[HSE06 ΔSCF on r2SCAN+rVV10 geometries] amorphous HfO2 with 6.7 OH per nm², C atom (bonded to 3 H and S) of intact adsorbed MeSH, coverage 0.84 per nm² (remark: its lab check passed, but had no case like this; one small patch, and a learned potential made the glass): C 1s binding energy (referenced to the vacuum level of the adsorbate-free surface, calibrated to one measured line) = 290.44 eV
[HSE06 ΔSCF on r2SCAN+rVV10 geometries] α-cristobalite SiO2(101) with 4.9 single silanols per nm², C atom (in a molecule with no bond to the surface; bonded to 3 C) of intact adsorbed benzaldehyde, coverage 0.61 per nm² (remark: its lab check passed, but had no case like this): C 1s binding energy (referenced to the vacuum level of the adsorbate-free surface, calibrated to one measured line) = 290.88 eV
[r2SCAN ΔSCF on r2SCAN+rVV10 geometries] bare Si(100) in the p(2×2) buckled-dimer reconstruction, C atom (in C2H6N; bonded to 3 H and N; one of 2 alike) of the adsorbed product of the step HfCp(NMe2)3 → Hf(C5H5)(NMe2)2* + NMe2*, adsorbed at a surface density of 0.85 × 10¹⁴ per cm² (remark: its lab check passed, but had no case like this; the product may have lower forms): C 1s binding energy (referenced to the vacuum level of the adsorbate-free surface, calibrated to one measured line) = 290.46 eV
[RPBE ΔSCF on r2SCAN+rVV10 geometries] Mo(110), with half a layer of O in threefold hollows (2×1), C atom (bonded to H, 2 C and Zr; one of 5 alike) of intact adsorbed ZrCp(NMe2)3, coverage 0.89 per nm² (remark: its lab check passed, but had no case like this; at best metastable, as a reacted form is lower; a charge-transfer final state, so the main line may lie higher): Fermi-referenced C 1s XPS binding energy calibrated to a single measured peak = 284.85 eV
[r2SCAN ΔSCF on r2SCAN+rVV10 geometries] adsorbate-free W (110) facet, C atom (in C5O5W; bonded to O and W; one of 3 alike) of reacted W(CO)6 (split into C5O5W (on W) and CO (on W)), adsorbed at a surface density of 0.88 × 10¹⁴ per cm² (remark: its lab check passed, but had no case like this; other products may be lower): Fermi-referenced C 1s XPS binding energy calibrated to a single measured peak = 285.96 eV
[PBEsol ΔSCF on r2SCAN+rVV10 geometries] bare monoclinic ZrO2(-111), C atom (in C5HF6O2; bonded to 3 F and C; one of 2 alike) of reacted hexafluoroacetylacetone (enol) (split into C5HF6O2 (on Zr) and H (on O)), coverage 0.75 per nm² (remark: its lab check passed, but had no case like this; other products may be lower): C 1s binding energy (referenced to the vacuum level of the adsorbate-free surface, calibrated to one measured line) = 297.49 eV
[PBEsol ΔSCF on r2SCAN+rVV10 geometries] gaseous (hexafluoroacetylacetonato)(vinyltrimethylsilane)copper (Cu(hfac)(vtms)), C atom (bonded to 3 H and Si; one of 3 alike), isolated molecule (remark: its lab check passed, but lacked some of these elements): C 1s binding energy (referenced to the vacuum level, calibrated to one measured line) = 289.96 eV, shift in C 1s core ionisation energy relative to carbon attached to 4 H in CH4 gas = -0.88 eV
[r2SCAN ΔSCF on r2SCAN+rVV10 geometries] adsorbate-free Ir (111) facet, C atom (bonded to 3 H and C; C-C 1.53 Å) of intact adsorbed Ru(EtCp)2, adsorbed at a surface density of 0.98 × 10¹⁴ per cm² (remark: its lab check passed, but had no case like this; partly dissociated, with a bond stretched by over 18%; at best metastable, as a reacted form is lower; the hole is probably overscreened in this small cell; a charge-transfer final state, so the main line may lie higher): Fermi-referenced C 1s XPS binding energy calibrated to a single measured peak = 285.76 eV
[r2SCAN ΔSCF on r2SCAN+rVV10 geometries] bare Ru(0001), C atom (in CH3; bonded to 3 H, and to 3 Ru of the surface) of the adsorbed product of the step SiMe3* → SiMe2* + Me* (earlier: SiMe3(NMe2) dissociates at its bond to NMe2), coverage 0.99 per nm² (remark: its lab check passed, but had no case like this; the product may have lower forms): Fermi-referenced C 1s XPS binding energy calibrated to a single measured peak = 284.18 eV
[r2SCAN ΔSCF on r2SCAN+rVV10 geometries] amorphous Al2O3 with 7.2 OH groups/nm², C atom (bonded to 3 H and C; one of 3 alike) of intact adsorbed AlEt3, adsorbed at a surface density of 0.90 × 10¹⁴ per cm² (remark: its lab check passed, but had no case like this; one small patch, and a learned potential made the glass; the surface is metastable, as it has a lower form): C 1s binding energy (referenced to the vacuum level of the adsorbate-free surface, calibrated to one measured line) = 289.01 eV
[RPBE ΔSCF on r2SCAN+rVV10 geometries] bare NiSi(010), in the setting Pnma, whose b is the shortest axis, C atom (bonded to 3 H and Pt; C-Pt 2.05 Å; one of 2 alike) of intact adsorbed Pt(MeCp)Me3, coverage 0.89 per nm² (remark: its lab check passed, but had no case like this; the thin slab distorts; the surface is metastable, as it has a lower form; partly dissociated, with a bond stretched by over 18%; at best metastable, as a reacted form is lower): Fermi-referenced C 1s XPS binding energy calibrated to a single measured peak = 283.96 eV
[PBEsol ΔSCF on r2SCAN+rVV10 geometries] pristine C54 TiSi2(001), C atom (bonded to 2 H, C and Ga; one of 2 alike) of intact adsorbed GaEt3, adsorbed at a surface density of 0.64 × 10¹⁴ per cm² (remark: its lab check passed, but had no case like this; the thin slab distorts; the surface is metastable, as it has a lower form; at best metastable, as a reacted form is lower): Fermi-referenced C 1s XPS binding energy calibrated to a single measured peak = 283.91 eV
[PBEsol ΔSCF on r2SCAN+rVV10 geometries] adsorbate-free Cu (111) facet, C atom (bonded to H and 2 C, and to Cu of the surface; one of 2 alike) of intact adsorbed MgCp2, adsorbed at a surface density of 1.14 × 10¹⁴ per cm² (remark: its lab check passed, but had no case like this; partly dissociated, with a bond stretched by over 18%; at best metastable, as a reacted form is lower): Fermi-referenced C 1s XPS binding energy calibrated to a single measured peak = 283.83 eV
[HSE06 ΔSCF on r2SCAN+rVV10 geometries] bare AlN(10-10), C atom (in CH3In; bonded to 3 H and In) of reacted InMe3 (split into CH3In (on N) and 2 × CH3 (on Al)), coverage 1.08 per nm² (remark: its lab check passed, but had no case like this; other products may be lower): C 1s binding energy (referenced to the vacuum level of the adsorbate-free surface, calibrated to one measured line) = 289.54 eV
[PBEsol ΔSCF on r2SCAN+rVV10 geometries] clean (110)-oriented RuAl surface, C atom (bonded to 2 C and 2 Co) of intact adsorbed dicobalt hexacarbonyl tert-butylacetylene, adsorbed at a surface density of 1.00 × 10¹⁴ per cm² (remark: its lab check passed, but had no case like this; at best metastable, as a reacted form is lower): Fermi-referenced C 1s XPS binding energy calibrated to a single measured peak = 283.94 eV
[HSE06 ΔSCF on r2SCAN+rVV10 geometries] gaseous triethoxyborane (B(OEt)3), C atom (bonded to 3 H and C; one of 3 alike), free molecule: C 1s binding energy (referenced to the vacuum level, calibrated to one measured line) = 290.52 eV, shift in C 1s core ionisation energy relative to carbon attached to 4 H in CH4 gas = -0.32 eV